First-principles data

a free-standing (110) film of 6 cation layers cut from rutile (P42/mnm) TiO2 (2×1 cell, bare, doped with 1 Al for Ti and 1 F for O per 38 Å² cell, dopants in the second cation layer) was studied in PBEsol on r²SCAN+rVV10 geometries (remark: not checked against measurements), where its solution energy (taking up corundum and HF and giving off rutile TiO2 and H2O) equals -0.512 eV per Al and its change on doping in the vacuum-level step (face near the dopants minus far face) equals -0.06 eV.

Within PBEsol on r²SCAN+rVV10 geometries, a free-standing (001) film of 6 cation layers cut from monoclinic (P21/c) ZrO2 (2×1 cell, bare, doped with 2 Al for Zr and 1 O vacancy per 54 Å² cell, dopants in the outermost cation layer) (remark: not checked against measurements) is found to have a solution energy (taking up corundum and giving off monoclinic ZrO2) of 0.323 eV per Al and a change on doping in the vacuum-level step (face near the dopants minus far face) of 0.03 eV.